Simulation summary

* ScTaCo4Sn2 (P4/mmm, No. 123): r2SCAN meta-GGA largest atomic moment 1.22 μB, magnetisation 0.40 T, size of the spin polarisation at Fermi level 100 %, lead of parallel spins over the best other order 119 meV per magnetic atom
* Sr2LuNbO6 (I4/m, No. 87): r2SCAN meta-GGA magnetic moment 0.00 μB per atom
* LiAlSi2O6 (P1, No. 1): r2SCAN+D4 magnetic moment 0.00 μB per atom
* CsNbCl6 (P63mc, No. 186): DFT (PBE) magnetic moment 0.00 μB per atom
* NaBeAsO4 (I-4, No. 82): r2SCAN meta-GGA electronic permittivity by r2SCAN 2.62
* MgFe2O4 (Cmcm): r2SCAN+rVV10 density 4.95 g/cm³, energy above competing phases 107 meV/atom, cohesive energy 5.31 eV/atom; vs experiment: MgFe2O4 (cubic, Fd-3m): density 4.5 g/cm³
* NaBiCo2O6 (R3, No. 146): r2SCAN meta-GGA magnetic moment 0.00 μB per atom
* I (C2/m, No. 12), no spin: r2SCAN+D3 density 5.02 g/cm³, states at Fermi level 0.28 per eV per atom; vs experiment: I2 (Cmce): density 4.94 g/cm³
* BaSrNiWO6 (F-43m, No. 216): r2SCAN+U formation energy -2.61 eV per atom
* BaAl2Te4 (P4/nbm, No. 125): r2SCAN meta-GGA formation energy -1.08 eV per atom
* Eu2SiS4 (P21, No. 4): DFT (PBE) magnetic moment 2.00 μB per atom
* NiMnTc2O6 (R3, No. 146): r2SCAN+U calculated least direct gap 1.82 eV